Calculated properties

## tetragonal TaNbSi4 in P4/mmm, #123
DFT-PBEsol results
remark: doubtful
free-carrier plasma energy in the c direction: 4.719 eV

## HfRhCoAl in P4mm
DFT-PBEsol results
remark: doubtful
free-carrier plasma energy in the c direction: 2.422 eV

## Hf2CuAl in P4/mmm
DFT-PBEsol results
remark: doubtful
free-carrier plasma energy in the c direction: 3.318 eV
c-axis resistivity–mean free path product: 28.45 10⁻¹⁶ Ω m²

## rhombohedral HfVN2 in R3m, #160
DFT-PBEsol results
free-carrier plasma energy in the c direction: 2.959 eV
mean ρ_0 × λ over crystal directions: 14.57 10⁻¹⁶ Ω m²
(ρλ)_ab: 13.93 10⁻¹⁶ Ω m²
c-axis resistivity–mean free path product: 16.08 10⁻¹⁶ Ω m²
Poisson's ratio (Hill): 0.342
longitudinal sound speed in the polycrystalline material: 5.855 km s⁻¹

## AlB2-type TiB2 in P6/mmm, +2% biaxial strain in the (0001) plane
DFT-PBE results
remark: doubtful
free-carrier plasma energy in the c direction: 3.152 eV

## tetragonal BaAl4 in I4/mmm, #139
DFT-PBEsol results
remark: doubtful
free-carrier plasma energy in the c direction: 2.478 eV
c-axis resistivity–mean free path product: 51.60 10⁻¹⁶ Ω m²

## tetragonal Ti2AgAl in I4/mmm, #139
DFT-PBEsol results
free-carrier plasma energy in the c direction: 4.042 eV
mean ρ_0 × λ over crystal directions: 7.704 10⁻¹⁶ Ω m²
(ρλ)_ab: 6.581 10⁻¹⁶ Ω m²
c-axis resistivity–mean free path product: 11.69 10⁻¹⁶ Ω m²

## hexagonal hafnium diboride in P6/mmm, #191, using the TiB2 cell parameters
DFT-r2SCAN results
remark: doubtful
free-carrier plasma energy in the c direction: 4.754 eV

## IrRhNiAl3 in P4mm
DFT-PBEsol results
remark: doubtful
free-carrier plasma energy in the c direction: 4.518 eV
c-axis resistivity–mean free path product: 10.74 10⁻¹⁶ Ω m²

## hexagonal TiNb2CN2 in P-6m2, #187
DFT-r2SCAN results
remark: doubtful
free-carrier plasma energy in the c direction: 3.695 eV

## hexagonal TiV2CN2 in P-6m2, #187
DFT-PBEsol results
free-carrier plasma energy in the c direction: 2.451 eV
mean ρ_0 × λ over crystal directions: 10.66 10⁻¹⁶ Ω m²
(ρλ)_ab: 8.691 10⁻¹⁶ Ω m²
c-axis resistivity–mean free path product: 19.47 10⁻¹⁶ Ω m²
Poisson's ratio (Hill): 0.229
longitudinal sound speed in the polycrystalline material: 9.854 km s⁻¹

## omega-phase hafnium
DFT-PBEsol results
remark: doubtful
free-carrier plasma energy in the c direction: 3.791 eV
c-axis resistivity–mean free path product: 15.91 10⁻¹⁶ Ω m²

## SrAl4 in I4/mmm
DFT-PBEsol results
remark: doubtful
free-carrier plasma energy in the c direction: 2.625 eV
c-axis resistivity–mean free path product: 45.29 10⁻¹⁶ Ω m²